When a sulfur–zirconium defect pair (S_N–Zr_Al) in AlN (charge -1, spin 1/2, about C1 symmetry, nucleus: Al with 4 N at 1.86 to 1.96 Å, 2.68 Å from the atom with the most spin) is calculated with DD-PBE0 on HSE06 geometries (remark: the ground state is unsure; the isotropic part lacks core polarization), the isotropic ²⁷Al hyperfine coupling a is -5.93 MHz and the axial ²⁷Al hyperfine coupling b (A∥ = a + 2b) is 2.58 MHz.
We ran r²SCAN on HSE06 geometries on a mercury dopant on an aluminum site in alpha-Al₂O₃ in R3̄c, No. 167 (charge +1, spin 1, about C3 symmetry, nucleus: Al with 6 O at 1.82 to 1.97 Å, 2.9 Å from the atom with the most spin, mean of 3 alike) (remark: the isotropic part lacks core polarization) and found that its isotropic ²⁷Al hyperfine coupling a is -5.35 MHz and its axial ²⁷Al hyperfine coupling b (A∥ = a + 2b) is 0.28 MHz.